TiSn2O6 in C2
functional: MACE-MPA-0 (machine-learned potential)
volume: 13.2 Å³/atom

NbGe₂ in I4/mmm, (001) slab, 12.7 Å film
functional: DFT (PBE)
remark: doubtful: it includes the strain energy of another functional's geometry
surface energy: 1.17 J/m2

Zr₃HfO₈ in Pmm2, neutral missing O atom (VO) (site 2 of 6), 24-atom cell, from the pure elements
functional: MACE-MPA-0 (machine-learned potential)
formation energy: 5.72 eV

Hf₆O in P3̄1c, C-on-O substitution (CO), 25% C
functional: DFT (r2SCAN)
density of states within about 0.4 eV of the Fermi level: 0.544 states/eV per atom

Sn₃Ge₃H₂, nanosheet, with Br for the outermost H
functional: DFT (PBEsol)
work function: 5.47 eV

GaAs, film with its surfaces parallel to the (110) planes, about 10 Å thick, with Sb for the outermost As
functional: DFT (PBEsol)
electron affinity: 4.17 eV

SnIn₂Ag₇Au₂ in Amm2
functional: DFT (PBE)
volume: 19.9 Å³/atom

ScAl3C3 in P63/mmc, neutral Al interstitial, 42-atom cell
functional: DFT (r2SCAN)
remark: doubtful: the moment doesn't fit the electron count, so bands are partly filled on this k-mesh
calculated widest gap near the Fermi level: 0.438 eV
calculated gap between filled and empty levels: 0.000 eV